Computed values

alpha-quartz SiO$_2$ in P3$_2$21, #154, N-Hf pair ($\mathrm{N_{O}}$–$\mathrm{Hf_{Si}}$), charge +2, spin 1/2, about C1 symmetry, nucleus: O with 1 N at 1.32 Å and 1 Si at 1.74 Å, 1.32 Å from the atom with the most spin; DFT-HSE06; spin-up minus spin-down p occupation in the atom's PAW sphere: 0.236 electrons
Si(110), with one F on each top Si atom, etch step F2(g) → F (on the site's own Si and its neighbour Si) + F (on the site's own Si), with the surface's Si-Si parted (the first reaction of F2 near the Si-Si back bond of (*Si)(*SiF)SiF2; once the site has reacted with 1 F2), 1.25 nm² cell; r2SCAN+rVV10 (remark: not checked against measurements); binding energy of the reactant to the surface (negative if bound): -0.17 eV; reaction energy ΔE$_r$ (product relative to isolated reactants): -7.20 eV
dissociation of adsorbed H$_2$ into 2 adsorbed H on Al/Sc-terminated Al$_3$Sc(111) precovered with Cl at 8.6 atoms/nm², surface cell area 1.16 nm²; optB88-vdW//rev-vdW-DF2 (remark: the same calculation in rev-vdW-DF2 missed its lab check on clean surfaces' barriers); activation barrier relative to the adsorbed reactant: 0.66 eV; transition-state energy relative to the separately adsorbed products: 1.18 eV; saddle-point energy with respect to the gaseous reactant: 0.58 eV
a-Ga-Zn-O (cation ratio Ga:Zn = 1:2), O atom (bonded to 1 Ga and 3 Zn; 3.58 Å from the defect) at an O vacancy with one H 2.4 Å away (charge -1; as H on metal; the missing O was bonded to 1 Ga and 3 Zn; the metals nearest to the vacant site are Zn at 1.6 Å, Ga at 1.8 Å, Zn at 2.0 Å, Zn at 2.5 Å and Zn at 3.5 Å); DFT-r2SCAN (remark: not checked against measurements; a learned potential made the glass; metals trap two of the electrons, and in HSE06 such forms are almost never as stable as charge +1; without the cell's charged background, about 0.2 eV higher per unit of positive charge; with the core hole its sign may differ); initial-state O 1s core-level shift (CLS) from the mean O binding energy in the defect-free film: -0.23 eV; change in the atom's initial-state O 1s binding energy on introducing the defect: -0.05 eV
gaseous Nb(vinyl)F4, name: tetrafluoro(vinyl)niobium; G0W0@ωB97X-D3(BJ)//ωB97X-D3(BJ) (remark: not checked against measurements); binding energy of the occupied level numbered 7 from the HOMO, degenerate sets counted once: 15.7 eV; binding energy of the occupied level numbered 8 from the HOMO, degenerate sets counted once: 16.1 eV; binding energy of the occupied level numbered 9 from the HOMO, degenerate sets counted once: 16.7 eV; binding energy of the occupied level numbered 10 from the HOMO, degenerate sets counted once: 16.9 eV; binding energy of the occupied level numbered 11 from the HOMO, degenerate sets counted once: 17.0 eV; binding energy of the occupied level numbered 12 from the HOMO, degenerate sets counted once: 17.5 eV
beta-Ga2O3 in C2/m, Os on Ga's site, charge +2, spin 3/2, on the Ga site with 6 O at a mean 2.00 Å, about Cs symmetry; DFT-HSE06; total gallium spin population: 0.07 electrons; total oxygen spin population: 0.84 electrons; total osmium spin population: 2.09 electrons
periclase (MgO), Pd-for-Mg substitution, defects of charge +2, ignoring scattering from mobile carriers; PBEsol (partly with r2SCAN force constants) + T-matrix and Boltzmann transport (remark: the same calculation in r2SCAN missed its lab check on dopants that give free carriers; the defect's scattering is probably a little low); n$_{defect}$ for a 10% reduction in κ$_L$ at 300 K: 2.6e+19 cm^-3; n$_{defect}$ for a 50% reduction in κ$_L$ at 300 K: 3.6e+20 cm^-3
a single Pb adatom on monolayer 1T-ZrS2; r2SCAN+rVV10 (remark: this method missed its lab check on barriers; may depend on the cell and k-mesh); E$_d$ (hopping, easiest direction): 0.406 eV
ligand redistribution WH(O)Cl$_3$(g) + AlH$_3$(g) → WH$_2$(O)Cl$_2$(g) + AlH$_2$Cl(g); ωB97X-D3(BJ) (ωB97X-V for some structures); ΔS‡(298 K, 1 bar) relative to separated reactants on the singlet surface: -129.1 J/(mol K); ΔZPE‡ (singlet, relative to separated reactants): 3.6 kJ mol⁻¹
rearranged form of amorphous Si3N4 with NH2 and NH, one impact of a neutral 25 eV He atom, incident along the normal, on a line that passes 1.12 Å from N 4.2 Å below the top and 0.41 Å from Si 5.2 Å below the top, slab at 0 K; r2SCAN molecular dynamics (remark: not checked against measurements; the pseudopotentials make the closest collision's repulsion too low; one trajectory, not a mean; a learned potential made the glass); kinetic energy of the scattered He: 13.65 eV; retained energy fraction of reflected He: 54.6 %; angle of reflection θ$_r$ of He relative to the normal: 42 deg; scattering angle of reflected He relative to the incident direction: 138 deg
monoclinic ZrO$_2$ in P2$_1$/c, #14, vacancy-Nb pair ($\mathrm{V_{Zr}}$–$\mathrm{Nb_{Zr}}$), charge -3, atom: O with 2 Zr at 1.93 to 2.02 Å, 2.1 Å from the defect; DFT-r2SCAN; net Bader charge on O in the ground state: -1.19 e; Bader charge difference Δq of O (defective minus pristine crystal): 0.11 e
the aqueous reaction H2O2 + In(OH)2(NHInF(OH)(H2O))(H2O) → InF(OH)(OOH)(H2O) + In(OH)2(NH2)(H2O), undissociated molecules at 1 mol/L in pure water, no explicit solvent; LC-ωPBE-D3(BJ)/SMD//B3LYP-D4 (remark: checked against only a few measurements); Δ$_r$G(25 °C): 26.4 kJ mol⁻¹
a single Ru adatom on Ag(111) under 3% of biaxial compression; DFT-PBEsol (remark: the same calculation in r2SCAN+rVV10 missed its lab check on metal adatoms); adsorption energy relative to the free atom (negative = bound): -2.978 eV
TiSi2 in Fddd, free-standing 1.24 nm thick (010) film, with a the shortest axis and c the longest, 18 atomic layers, both faces Si-terminated and cut 0.72 Å above the next Ti layer, with 4.9 F atoms/nm² adsorbed in an ordered layer on the top face, 300 K, current along [10-1]; RPBE on rescaled r2SCAN geometries (remark: not checked against measurements); ballistic conductance per width G/W at -0.2 eV relative to the Fermi level: 6.19 G₀/nm; ballistic conductance per width G/W at -0.1 eV relative to the Fermi level: 5.85 G₀/nm; ballistic conductance per width G/W at +0.1 eV relative to the Fermi level: 5.03 G₀/nm; ballistic conductance per width G/W at +0.2 eV relative to the Fermi level: 4.62 G₀/nm
TaCl$_5$ adsorbed at aminated monoclinic HfO$_2$(001) (bridging NH$_2$: 3.8 nm⁻², bridging OH: 3.8 nm⁻²), coverage 0.95 × 10¹⁴ cm⁻², molecular state; r2SCAN+rVV10 (remark: partly dissociated, with a bond stretched by over 18%; the surface is metastable, as it has a lower form); d$_{min}$(Cl_ads-Hf_surf): 2.64 angstrom; d$_{min}$(Ta_ads-N_surf): 2.30 angstrom; d$_{min}$(Ta_ads-O_surf): 1.96 angstrom; shortest donor-H-to-acceptor distance in O-H···Cl hydrogen bonds from the surface: 2.31 angstrom; maximum adsorption-induced Ta–Cl bond length change: 0.429 angstrom
bare Al(111) facet, reaction Ta(NMe2)5 → Ta(NMe2)4* + NMe2* (dissociative adsorption), 1.10 nm² surface cell; rev-vdW-DF2//r2SCAN+rVV10 (remark: r2SCAN+rVV10 missed its lab check on barriers; a lower path may exist; the saddle may be that of another motion); forward reaction barrier from the adsorbed state: 0.77 eV; E$_{TS}$ relative to separated reactants: -0.07 eV; overall barrier height, largest energy difference between any state and a later, higher one: 0.77 eV
amorphous SiO_x network with stoichiometry x = 1.75 (represented by Si$_{40}$O$_{70}$), reaction Si-Si + NH3 → Si-NH2 + H-Si of one molecule with one Si-Si bond, at one representative 2.32 Å bond, attacked Si coordinated to 3 O and 1 Si, leaving Si coordinated to 2 O and 2 Si at 106°, 106° and 117° to that bond; PBE0-D3(BJ) on r2SCAN+rVV10 geometries (remark: not checked against measurements; the glass is a bond-switching model; other bonds change too); pre-reaction complex (PRC) formation energy from the free gas molecule and the empty glass host: -0.10 eV
clean (110) surface of GaAs, C atom (bonded to H and 2 C; one of 5 alike) of intact adsorbed aniline, at a coverage of 0.74/nm²; r2SCAN ΔSCF on r2SCAN+rVV10 geometries (remark: not checked against measurements); initial-state part of the C 1s shift (relative to C bonded to H and 2 C in gaseous aniline, a mean over 5 such atoms): 1.23 eV
amorphous In-Ga-Zn oxide (In:Ga:Zn = 2:1:1), O atom (bonded to 2 In and 1 Ga; 2.62 Å from the defect) at an O vacancy with one H 2.3 Å away (charge -1; as H on metal; the missing O was bonded to 1 In and 2 Ga; the metals nearest to the vacant site are Ga at 1.7 Å, In at 1.7 Å, Ga at 2.2 Å, Zn at 3.2 Å and In at 3.2 Å); DFT-r2SCAN (remark: not checked against measurements; a learned potential made the glass; it may ionize in a larger cell; metals trap two of the electrons, and in HSE06 such forms are almost never as stable as charge +1; without the cell's charged background, about 0.2 eV higher per unit of positive charge; with the core hole its sign may differ); initial-state O 1s core-level shift (CLS) from the mean O binding energy in the defect-free film: -0.12 eV; change in the atom's initial-state O 1s binding energy on introducing the defect: -0.04 eV
hexagonal La2O3 in P-3m1, C on O's site, net spin 1 μB at charge +1 and 2 μB at charge 0, in a metastable form at charge +1; DFT-HSE06 (remark: one charge is never the lowest (negative U); a lower electronic state was found; the host also self-traps holes; such energies were too low in their lab check); vertical emission energy for radiative capture of a hole by the defect in charge state 0: 0.98 eV; vertical absorption energy for exciting a valence band electron to the defect at charge +1: 2.51 eV
Ru(0001) at a terrace loading of 1.0 I/nm², etch step *RuI + *I → RuI2(g) (the Ru is an adatom, and takes I from the terrace), 1.01 nm² surface cell; rev-vdW-DF2//r2SCAN+rVV10 (remark: not checked against measurements; its electronic state is in doubt; the open-shell product is less sure); energy of the desorbed gaseous product relative to its adsorbed state: 6.24 eV
freestanding (111)-oriented monoclinic ZrO$_2$ (P21/c) thin film with a thickness of 6 cation layers, bare, 1 La_Zr + 1 H_i per 49 Å² cell, dopants in the surface cation layer; r2SCAN+rVV10 (remark: not checked against measurements; the k-mesh can miss a band edge); E$_{vac}$ − E$_{VBM}$ at the surface closest to the dopants: 6.14 eV; far-side ionization potential (IP): 7.11 eV; surface electron affinity on the side of the slab closer to the dopants: 1.94 eV; electron affinity (EA) at the face farther from the dopants: 2.91 eV; calculated E$_{gap}$ (counting any surface states): 4.20 eV
thermal ALD of CuAl on Al/Cu-terminated η2-CuAl(001) (axes b < c < a) from Cu(acac)2, then AlH3(N(CH3)3), doses: 10 Pa for 2 s then 100 Pa for 10 s, with 5 s purges, acac: acetylacetonate; a mean-field microkinetic model on r2SCAN+rVV10//rev-vdW-DF2 (worse than guessing on published processes) (remark: this model missed its lab check; growth from the precursor alone may be false; the precursor already loosens a ligand as it lands; the model has no sink for the precursor's carbon, so any that stays limits growth; saturation is unsure, as dense layers rebuild the surface; growth, with solid Al2O3 favoured; the co-reactant alone keeps depositing its own metal); net areal density of Al atoms added per cycle at 100 °C: 0.26 atoms/nm²; net areal density of Cu atoms added per cycle at 100 °C: 0.26 atoms/nm²
NbSi2 in P6222, dissolved In, rich limits set by the pure elements or spontaneous vacancies, ignoring other compounds; DFT-r2SCAN (remark: this method missed its lab check); Q (V_Si mechanism, equilibrium, Nb-rich, from the most stable site): 2.31 eV; equilibrium activation energy Q for diffusion via Si vacancies in the Si-rich limit, measured from its lowest-energy site: 3.11 eV